PBEsol+DMFT run on Fe3PbTe2 in P63/mmc, same cell size and shape as Fe3GeTe2 finished: long-time d-shell moment in the paramagnet (maximum over sites) = 1.967 μB, largest instantaneous d-electron local moment = 2.404 μB, quasiparticle mass renormalisation = 3.611
DD-r²SCANH run on BiAs7O12 in P1 finished: calculated band-gap energy = 4.29 eV
PET-MAD-S 1.6 (machine-learned potential) run on ZrTa6C7 in C2/m, under biaxial strain of +1% in the (001) plane finished: E_strain = 3.176 meV atom⁻¹, average in-plane normal stress (+ tensile, − compressive) = 4.468 GPa
r²SCAN+D3(BJ) run on C6H4INO in P21 (remark: doubtful) finished: harmonic average of the effective mass of holes over crystal directions = 4.023 m_0
r²SCAN run on TaCrIrNi in Pmmm finished: density of states within about 0.2 eV of the Fermi energy = 0.755 states/eV per atom, average electron speed at the Fermi level = 3.600 10⁵ m/s, spin polarization around the Fermi energy = -0.38 %, largest atomic spin magnetic moment = 2.550 μB
r²SCAN run on In7P2As3Sb2 in Cm finished: calculated density = 5.372 g cm⁻³, ⟨dNN⟩ = 2.634 angstrom, a-axis lattice constant = 31.23 angstrom, lattice parameter b = 4.368 angstrom, length of lattice vector c = 6.166 angstrom, lattice angle β of the conventional cell = 101.4 °
PET-OMat-S (machine-learned potential) run on CuHgGe2P3As in P1 finished: volume = 21.7 Å³ per atom
rev-vdW-DF2 run on MAX-phase Nb2GaC, +0.8% [11-20] uniaxial strain finished: density of states within about 0.2 eV of the Fermi energy = 0.443 states/eV per atom
LDA run on ZrTe5 in Cmcm, -1.5% [001] uniaxial strain finished: calculated band-gap energy = 0.00 eV [experiment: ZrTe5 (Cmcm): band gap = 0.01 eV (single crystal, approximate, chemical vapour transport grown, resistivity peak at 145 K)]
r²SCAN run on Sc2Cu6Ge in C2/m, -1.5% [100] uniaxial strain finished: longest Sc bond length in the first coordination shell = 3.394 angstrom, average strain perpendicular to the loading direction = 0.471 %
HSE06 run on LaCuF6 in R-3m, same cell size and shape as AcCuF6 finished: calculated band-gap energy = 3.33 eV
LDA run on Cs2MnCl4 in I4/mmm (remark: not the ground state) finished: average electron effective mass = 1.43 m_0
EAM (force field) run on Co7Ni5 in Pmm2 finished: compression modulus = 178 GPa
RPA@PBEsol run on MnPt4Ni3 in I4/mmm (remark: doubtful: it includes the strain energy of another functional's geometry) finished: ΔHf = -0.23 eV per atom
LDA run on Ga4P2AsSb in P3m1, under biaxial strain of +1.5% in the (0001) plane finished: calculated band-gap energy = 0.00 eV
EAM (force field) run on Ni2Cu3Pt3Al2 in Pm (remark: doubtful: it relaxed to a cell whose proportions differ from the given one's by over 8%) finished: lowest ω_opt(Γ) (< 0 if imaginary) = 44.20 cm^-1
N12 run on Mn3Pt7 in C2/m finished: density of states within about 0.2 eV of the Fermi energy = 0.877 states/eV per atom, spin polarization around the Fermi energy = 25.24 %, largest atomic spin magnetic moment = 3.693 μB
r²SCAN run on SnBi2O6 in P-31m, at 7.5 GPa finished: volume = 13.2 Å³ per atom
SevenNet-l3i5 (machine-learned potential) run on LaAuCu2 in Cmcm finished: Debye temperature from elastic constants = 181.9 K
HSE06 run on Mg2NiCu in Fm-3m finished: elastic tensor component C44 = 61.76 GPa, Poisson's ratio (Voigt–Reuss–Hill average) = 0.303
rSCAN run on ZnTiCl6 in R-3 (remark: doubtful: it includes the strain energy of another functional's geometry) finished: ΔHf = -1.56 eV per atom
PBEsol run on rock salt NpTe finished: volume = 28.4 Å³ per atom
PBEsol run on Ta3Co5 in Cmmm, -2.4% [010] uniaxial strain finished: volume = 12.6 Å³ per atom
r²SCAN+SOC run on UGa3 in Pm-3m finished: density of states within about 0.4 eV of the Fermi energy = 0.501 states/eV per atom, largest atomic spin magnetic moment = 2.248 μB, maximum on-site orbital magnetic moment (absolute value) = 0.966 μB [experiment: ordered moment = 0.9 μB (for U, magnetically ordered state)]
PBEsol run on Li8SnGeO8 in Amm2 finished: harmonic average of the effective mass of holes over crystal directions = 1.498 m_0
HSE06 run on As4N6O in Pnnm finished: volume = 15.9 Å³ per atom
rVV10 run on PdAu3Sn6 in P3m1 finished: density of states within about 0.2 eV of the Fermi energy = 0.419 states/eV per atom
r²SCAN run on SnZn4Se5 in I4/mmm, at 10 GPa finished: relative volume variation = -10.40 %
HSE06 run on Cr4PdAlS8 in F-43m, parallel spin alignment finished: total magnetic moment per atom = 0.79 μB/atom
PET-MAD-S 1.6 (machine-learned potential) run on Mg5Ag6Al in Immm, same cell size and shape as Mg5Ag6In finished: G_VRH = 28.16 GPa, VRH-averaged elastic modulus E = 73.07 GPa, Poisson's ratio (Voigt–Reuss–Hill average) = 0.298, isotropic aggregate VP = 4.023 km/s, transverse acoustic velocity vT in polycrystalline form = 2.160 km/s, Debye temperature from elastic constants = 272.8 K
HSE06 run on La2YMn4Sn4 in Immm, at 4 GPa (remark: not the ground state) finished: volume = 23.4 Å³ per atom
SevenNet-l3i5 (machine-learned potential) run on Nb2Co4Al3 in P-3m1 finished: volume = 13.5 Å³ per atom